Computed values

Calculations on Al on Ge's site next to N on O's site in rutile GeO2 (P42/mnm) (charge +1, spin 1/2, about C1 symmetry, nucleus: Ge with 5 O at 1.84 to 1.92 Å and 1 N at 1.94 Å, 1.94 Å from the atom with the most spin) with r2SCAN on HSE06 geometries (remark: this charge is never the stable one; the sign means little, as η is near 1) yield a quadrupole coupling eQVzz/h of ⁷³Ge of -23.2 MHz.